Simulation summary

Crystal  Case  Theory  Remark  TS bond length of the new H-C bond [angstrom]  TS bond length of the new Zn-O bond [angstrom]  TS bond length of the scissile O-H bond [angstrom]  TS bond length of the scissile Zn-C bond [angstrom]  Saddle-point imaginary-mode frequency (lower bound) [1/cm]
monoclinic HfO2(-111) hydroxylated to 2.3 terminal OH/nm² and 2.3 bridging OH/nm²  reaction O-H* + ZnMe2 → O-ZnMe* + CH4 (first ligand exchange), lateral cell size 1.31 nm²  r2SCAN+rVV10  the reference surface relaxed to a lower form  1.39  2.85  1.27  2.13  1165